DFT results

A Ga atom (neighbours O at 1.81, 1.83 and 1.84 Å; H at 1.62 Å; nearest metal Zn at 3.03 Å; 1.62 Å from the defect) at an O vacancy holding one H (charge +1; as H on metal; the missing O was bonded to 1 In, 1 Ga and 2 Zn; nearest metals Ga at 1.9 Å, Zn at 2.0 Å, In at 2.1 Å, Zn at 2.6 Å and Ga at 3.5 Å) in non-crystalline InGaZnO$_4$ formed by cooling at 270 kelvin per picosecond was studied in LAK ΔSCF on r²SCAN geometries (remark: not checked against measurements; a learned potential made the glass; without the cell's charged background, about 0.2 eV higher per unit of positive charge), where its E$_B$(Ga 2p) − ⟨E$_B$(Ga 2p, defect-free film)⟩ equals -0.46 eV.
A Ga atom (with a share of the trapped electrons; neighbours O at 1.98, 1.99 and 2.20 Å; nearest metal Ga at 2.96 Å; 1.98 Å from the defect) at interstitial H (charge -1; as a hydroxyl; nearest metals Ga at 2.0 Å, Ga at 2.5 Å, Ga at 2.5 Å, Ga at 3.1 Å and Ga at 3.7 Å) in Ga$_2$O$_3$ in the amorphous state was studied in r²SCAN ΔSCF (remark: not checked against measurements; a learned potential made the glass; metals trap two of the electrons, and in HSE06 such forms are almost never as stable as charge +1; without the cell's charged background, about 0.2 eV higher per unit of positive charge), where its E$_B$(Ga 2p) − ⟨E$_B$(Ga 2p, defect-free film)⟩ equals -1.20 eV.